Formula	Space group	Case	expt.	Theory	Result
wurtzite InSb	P63mc	(11-20) surface, 4.6 Å film	InSb (phase not stated): electron affinity = 4.59 eV (77 K)	WC	electron affinity χ 3.48 eV
Al4AsPSb2	Pm, #6	-	-	GGA-PBE	volume per atom 25.9 Å3/atom
Zn5Se2Te3	R3m, #160	-	-	Stillinger-Weber (force field)	compression modulus 70 GPa
SnZnCTe (11-20) surface	R3m, #160	5.7-Å-thick slab	-	GGA-PBEsol	electronic density of states near the Fermi level (within about 0.2 eV) 0.356 states/eV per atom